First-principles data

[an optimally tuned hybrid (PBE-based)] Li8TlPb2BiO12 (P2): optimally tuned short-range exact-exchange fraction = 23.6 %, Wannier function spread (tuning orbital) = 0.97 Å²
[r2SCAN+U] Fe₂TiO₄ (C2/m): modulus of rigidity (G) = 40 GPa, tensile modulus = 113 GPa
[GGA-PBEsol] Mg₈Cu₉Be₄ (P1): mean atomic volume = 13.8 Å3/atom
[r²SCAN] Pd₈AuAl (P4/m): volumetric mass density = 11.90 g/cm³, decomposition energy ΔE_d (compound minus competing phases) = 0 meV/atom, cohesive energy per atom = 4.28 eV/atom, N(E_F) = 0.95 per eV per atom
[r²SCAN] NiCu₂Be₃ (P3̄m1): mean atomic volume = 9.3 Å3/atom
[GGA-PBEsol] Zr₃Ta₆C₇ (P3̄1m): modulus of rigidity (G) = 134 GPa, tensile modulus = 342 GPa
[r²SCAN] (101) HfTi₂N₃ surface (Pnma): E_vac − E_F = 2.31 eV
[the study of doping limits (r2SCAN, against HSE06's band edges)] Cs₂LiGe₃Sb (P2₁3): p-type doping limit relative to the valence band maximum = 0.53 eV, E_CBM − E_pin for n-type doping = 0.81 eV, min(n-type doping limit below CBM, p-type doping limit above VBM) = 0.53 eV